Simulation summary

Calculations on gaseous Ir(EtCp)2 (name: bis(ethylcyclopentadienyl)iridium) with G0W0@ωB97X-D3(BJ)//ωB97X-D3(BJ) (remark: not checked against measurements) yield a binding energy of occupied level 13, counted from the highest, with levels of like energy grouped of 12.0 eV, a binding energy of occupied level 14, counted from the highest, with levels of like energy grouped of 12.3 eV, a binding energy of occupied level 15, counted from the highest, with levels of like energy grouped of 12.6 eV, a binding energy of occupied level 16, counted from the highest, with levels of like energy grouped of 13.0 eV, a binding energy of occupied level 17, counted from the highest, with levels of like energy grouped of 13.4 eV and a binding energy of occupied level 18, counted from the highest, with levels of like energy grouped of 13.6 eV.
With G0W0@ωB97X-D3(BJ)//ωB97X-D3(BJ), we obtain for gaseous Fe(iPr-amd)2 (name: bis(N,N'-diisopropylacetamidinato)iron) (remark: not checked against measurements) a binding energy of occupied level 13, counted from the highest, with levels of like energy grouped of 10.9 eV, a binding energy of occupied level 14, counted from the highest, with levels of like energy grouped of 11.6 eV, a binding energy of occupied level 15, counted from the highest, with levels of like energy grouped of 11.6 eV, a binding energy of occupied level 16, counted from the highest, with levels of like energy grouped of 11.7 eV, a binding energy of occupied level 17, counted from the highest, with levels of like energy grouped of 11.8 eV and a binding energy of occupied level 18, counted from the highest, with levels of like energy grouped of 11.9 eV.
Calculations on gaseous SiBr(NMe2)2 (name: bromobis(dimethylamido)silicon) with G0W0@ωB97X-D3(BJ)//ωB97X-D3(BJ) (remark: not checked against measurements) yield a binding energy of occupied level 13, counted from the highest, with levels of like energy grouped of 14.2 eV, a binding energy of occupied level 14, counted from the highest, with levels of like energy grouped of 15.2 eV, a binding energy of occupied level 15, counted from the highest, with levels of like energy grouped of 15.5 eV, a binding energy of occupied level 16, counted from the highest, with levels of like energy grouped of 15.8 eV, a binding energy of occupied level 17, counted from the highest, with levels of like energy grouped of 16.3 eV and a binding energy of occupied level 18, counted from the highest, with levels of like energy grouped of 17.4 eV.
With G0W0@ωB97X-D3(BJ)//ωB97X-D3(BJ), we obtain for gaseous NbF5(OH2) (name: aquapentafluoroniobium) (remark: not checked against measurements) a binding energy of occupied level 13, counted from the highest, with levels of like energy grouped of 36.5 eV.